DFT results

* SiSn (P-3m1): GGA-PBEsol a-axis length 4.150 angstrom, unit-cell edge length c 7.100 angstrom, density ρ 4.603 g/cm^3, avg. NN distance rNN 2.533 angstrom, minimum distance from Sn to any other atom 2.592 angstrom
* CoNi3Si8 (R-3m): BLYP (remark: doubtful: it includes the strain energy of another functional's geometry) heat of formation -0.13 eV per atom
* Ti4Ta3VC8 (C2/m), [001] axis strained uniaxially by +2.4%: GGA-PBE calculated E_gap 0.00 eV
* PtNi3GeSi3 (Pm): GGA-PBEsol minimum first-shell distance around Ge 2.359 angstrom, longest Ge bond length in the first coordination shell 2.572 angstrom